| Crystal | Symmetry | Case | Functional | Remark | Result |
|---|---|---|---|---|---|
| TiAlN$_2$ | I4$_1$/amd | I in an interstitial position (I$_\text{i}$), lowest-energy site, I referenced to gas-phase I2 | PBEsol on rescaled r2SCAN geometries | not checked against measurements; the small cell strains the interstitial, raising its energy | dissolution energy neglecting zero-point vibrations 13.48 eV; solution energy E$_{sol}$ with r²SCAN ZPE 13.52 eV |
| thermal ALD of NiSi onto the (111) surface of NiSi, Ni/Si-terminated, from bis(ethylcyclopentadienyl)nickel(II) and then SiH$_4$ | - | doses: 10 Pa for 2 s then 100 Pa for 10 s, with 5 s purges | a mean-field microkinetic model on RPBE//rev-vdW-DF2 (worse than guessing on published processes) | this model missed its lab check; growth from the precursor alone may be false; the model has no sink for the precursor's carbon, so any that stays limits growth; no growth of NiSi; that may be false, as this functional puts deposition too far uphill; not yet steady | net growth per cycle (GPC) of Ni at 200 °C 0.0094 atoms/nm²; net growth per cycle (GPC) of Si at 200 °C 0.011 atoms/nm² |
| the aqueous cleavage of the Si-N bond of Si(NHSiH3)2(NH2)-NHSiH3 (a cluster model of silicon nitride) by OH⁻ with N(CH3)4⁺ | - | 3 further explicit waters, etchant at 1 mol/L, its parts already together, associative path | ωB97M-V/SMD//B3LYP-D4 | this method missed its lab check; the change with temperature is unreliable; ωB97M-V's Si-N barriers are far below those from measured etch rates | Δ‡G at 80 °C (greatest increase from the reactants or any preceding local minimum) 56.6 kJ mol⁻¹; log10 of the Eyring rate constant per bond (s⁻¹) at 80 °C and 1 M preassociated etchant 4.5 |
| adsorbed CH$_3$CH$_2$O on Ru(0001) with preadsorbed O at 9.8 atoms/nm² | - | surface cell area 1.02 nm² | rev-vdW-DF2 | - | shortest O–Ru bond length between adsorbate and surface 2.11 Å; intra-adsorbate C–H bond length 1.10 Å; d(C–C) in the adsorbate 1.51 Å; intra-adsorbate C–O bond length 1.46 Å |
| ZnSnO$_3$ with an amorphous structure | - | reaction Zn-O + H2O → Zn-OH + H-O of one molecule with one Zn-O bond, single typical site, bond length 2.06 Å, first shell of target Zn: 5 O, of leaving O: 2 Sn and 2 Zn, angles to the bond at O: 104°, 109°, 110° | r2SCAN+rVV10 | a learned potential made the glass; other bonds change too; the highest of 2 saddles; the H passes by way of another atom; the energy may include a settling of the glass; a higher saddle may lie on the way | zero-point energy correction to the transition-state energy relative to the free gas and the empty glass 0.08 eV |
| amorphous SiO2 with 4.1 OH per nm² | - | band of the Si-O stretch of OH bonded to Si (mixed with the motion of the slab's own bonds; the lower in wavenumber of 2 such; 2 modes per cell) at the reacting site before the step O-H* + O-HfBr3* → (O)2HfBr2* + HBr (earlier: HfBr4 binds at O-H and loses Br as HBr), 1.5 nm² cell | GGA-PBEsol | one small patch, and a learned potential made the glass | average bond length for the stretching mode 1.617 Å |
| the reaction SiH3CH3* → CH3* + SiH3* on Si-terminated TaSi2(10-12) precovered with 7.9 Br per nm² | - | 1.53 nm² cell | optB88-vdW//rev-vdW-DF2 | the same calculation in rev-vdW-DF2 missed its lab check on clean surfaces' barriers; the layer has a lower arrangement that the search missed; the surface itself rearranges; the layer rearranges into a higher form than its reference, and a lower one may exist; may include a further rebuilding of the surface | transition-state energy relative to the gas-phase reactant 3.73 eV |
| O_i near the SiO$_2$/4H-SiC interface, polar (0001) and (000-1) faces | - | 0.6 Å into the amorphous SiO2 from interface 2, the C face, (000-1), of 4H-SiC against SiO2, bonded to 1 C + 2 Si at charge +2, bonded to 2 Si at charge -2 | TASK | one site in one model; one charge is only metastable; the same calculation in HSE06 missed its lab check | defect level (+1/0) above E$_V$ of 4H-SiC -1.33 eV |
| 4H-silicon carbide | P6$_3$mc | C-site Cl paired with Si-site vanadium, 4H polytype, charge 0, spin 1, on the quasi-cubic site of C and the quasi-cubic site of Si, about Cs symmetry, nucleus: Si with 4 C at 1.84 to 1.90 Å, 3.16 Å from the atom with the most spin, mean of 4 alike | DD-PBE0 on HSE06 geometries | the isotropic part lacks core polarization | ²⁹Si a$_{iso}$ -5.89 MHz; b(²⁹Si) (A∥ = a + 2b) -0.54 MHz |
| diamond cubic silicon | - | Te-vacancy complex (Te$_\text{Si}$–v$_\text{Si}$), charge 0, spin 1, about C3v symmetry, nucleus: Si with 4 Si at 2.36 Å, 3.95 Å from the atom with the most spin, mean of 3 alike | PBEsol on HSE06 geometries | the ground state is unsure | integrated spin magnetization in the atom's Voronoi volume 0.023 electrons |
| hydroxylated β-Ga$_2$O$_3$(010) (5.8 terminal OH nm⁻², 5.8 bridging OH nm⁻²) | - | reaction O-H* + ZnEt2 → O-ZnEt* + C2H6 (first ligand exchange), 1.37 nm² supercell | r2SCAN+rVV10 | not checked against measurements | reactant E$_{ad}$ (negative for exothermic adsorption) -1.03 eV; ΔE$_{rxn}$ (separated reactants → separated products) -2.15 eV; overall reaction energy at the most favourable site found (isolated reactants → isolated products) -2.23 eV; ΔE$_{rxn}$ from separated reactants to products still adsorbed on the surface -2.52 eV; desorption energy E$_{des}$ of the gaseous product 0.37 eV |
| Co | P63/mmc | in tension along [0001], other stresses relaxed | RPBE | - | true stress at 1% tensile strain 3.18 GPa; true stress at 2.5% tensile strain 7.57 GPa; true stress at 5% tensile strain 13.9 GPa; true stress at 7.5% tensile strain 19.1 GPa; true stress at 10% tensile strain 23.4 GPa |